Calculated properties

A neutral Mo-on-W antisite in WMoO6 [P4/n] (32-atom cell, from the pure elements) was studied in GGA-PBEsol, where its defect formation enthalpy ΔHf equals 0.8 eV.
Within GGA-PBE, a neutral As self-interstitial in ordered Ga0.8Al0.2As [Cm] (30-atom cell, from the pure elements) (remark: doubtful) is found to have a defect formation enthalpy ΔHf of 3.1 eV.
A neutral S interstitial in ZrTiS4 [P21/m] (24-atom cell, from the pure elements) was studied in GGA-PBE (remark: doubtful: it includes the strain energy of another functional's geometry), where its defect formation enthalpy ΔHf equals 2.2 eV.
Within GGA-PBEsol, a neutral interstitial H atom in LuScSi2O7 [C2] (33-atom cell, from the pure elements) is found to have a defect formation enthalpy ΔHf of 2.7 eV.
Within MACE-MPA-0+D3(BJ) (machine-learned potential), a neutral missing O atom (site 3 of 3) in SnGe2O6 [C2] (36-atom cell, from the pure elements) is found to have a defect formation enthalpy ΔHf of 3.7 eV.
Neutral Pt on the Ru site in RuPt4 [I4/mmm] (25-atom cell, Pt-rich) was studied in GGA-PBEsol (remark: doubtful: it includes the strain energy of another functional's geometry), where its defect formation enthalpy ΔHf equals 0.1 eV.
Within LDA, a neutral missing Si atom (site 3 of 5) in ordered Sn0.0625Ge0.0625Si0.875 [P-42m] (32-atom cell, from the pure elements) is found to have a defect formation enthalpy ΔHf of 3.1 eV.
Within GGA-PBE, neutral B on the P site in c-BP (54-atom cell, P-rich) (remark: doubtful) is found to have a defect formation enthalpy ΔHf of 4.1 eV.
Neutral Cu on the Mo site (next to 12 Al) in Mo2CuAl5 [P4/mmm] (32-atom cell, from the pure elements) was studied in GGA-PBEsol, where its defect formation enthalpy ΔHf equals 1.3 eV.
Neutral C on the Si site (site 5 of 6) in MoSi3C4 [Cm] (32-atom cell, from the pure elements) was studied in LDA (remark: doubtful: it includes the strain energy of another functional's geometry), where its defect formation enthalpy ΔHf equals 4.8 eV.
Neutral Y on the Zr site in a sheet of YZrCl2 (36-atom cell, from the pure elements) was studied in r²SCAN (remark: doubtful: it includes the strain energy of another functional's geometry), where its defect formation enthalpy ΔHf equals -0.5 eV.
Within GGA-PBE, a neutral N vacancy in δ′-Ti2N [I41/amd] (30-atom cell, Ti-rich) (remark: doubtful: it includes the strain energy of another functional's geometry) is found to have a defect formation enthalpy ΔHf of 0.4 eV.
Within TPSS, a neutral C vacancy (site 2 of 4) in Sn2Si3C4Ge [Cm] (30-atom cell, from the pure elements) (remark: doubtful: it includes the strain energy of another functional's geometry) is found to have a defect formation enthalpy ΔHf of 1.0 eV.
A neutral interstitial O atom in MoGeSi [I4mm] (27-atom cell, from the pure elements) was studied in GGA-PBEsol, where its defect formation enthalpy ΔHf equals 0.3 eV.
Within PET-MAD-S 1.6 (machine-learned potential), a neutral missing Cu atom in fluorite-type Al2Cu [Fm-3m] (24-atom cell, Al-rich) is found to have a defect formation enthalpy ΔHf of 1.3 eV.
Within RPBE, a neutral interstitial H atom in half-Heusler ZrCoSb (24-atom cell, from the pure elements) (remark: doubtful: it includes the strain energy of another functional's geometry) is found to have a defect formation enthalpy ΔHf of 1.4 eV.